Computed values

RPBE predicts that a vacancy of Al in B2 NiAl (space group Pm-3m) (remark: not checked against measurements) has an isotropic elastic dipole (positive for lattice expansion) of -5.2 eV.
DFT-HSE06 gives an interstitial Ca atom in diamond cubic Si (in the energetically most favorable arrangement on its migration route) (remark: the same calculation in r2SCAN missed its lab check) a one third of the trace of the isotropic elastic dipole tensor, Tr(P)/3, in the +2 charge state with the Fermi energy at the valence-band edge (positive if the defect expands the lattice) of 14.7 eV.
RPBE predicts that Cu on Mo's site in Mo (space group Im-3m) (remark: the same calculation in PBEsol missed its lab check) has an isotropic elastic dipole (positive for lattice expansion) of -4.2 eV.
DFT-PBEsol predicts that an interstitial K atom in zinc-blende Si0.5Ge0.5 (ordered alloy, lowest-energy configuration along the migration path) (remark: a rival form or path lies close; not checked against measurements) has a one third of the trace of the isotropic elastic dipole tensor, Tr(P)/3, in the +1 charge state with the Fermi energy at the valence-band edge (positive if the defect expands the lattice) of 14.3 eV.
RPBE predicts that a substitutional Cu atom in Ag (space group Fm-3m) (remark: the same calculation in PBEsol missed its lab check) has an isotropic elastic dipole (positive for lattice expansion) of -2.7 eV.
RPBE predicts that a substitutional Ga atom in fcc Cu (remark: the same calculation in PBEsol missed its lab check) has an isotropic elastic dipole (positive for lattice expansion) of 2.4 eV.
RPBE gives a substitutional vanadium atom in face-centered cubic Ir (remark: the same calculation in PBEsol missed its lab check) an isotropic elastic dipole (positive for lattice expansion) of -2.9 eV.
DFT-HSE06 gives a substitutional Hg atom in cubic diamond (C) (ground-state structure at each charge state q) a one third of the trace of the isotropic elastic dipole tensor, Tr(P)/3, in the +1 charge state with the Fermi energy at the valence-band edge (positive if the defect expands the lattice) of 47.4 eV.